DFT results

Within SevenNet-0 (machine-learned potential), Na2MnZnAs2 (P-4m2) is found to have a bulk modulus of 26 GPa.
Within DFT-PBE, KAgTe (#129) is found to have a bulk modulus of 22 GPa.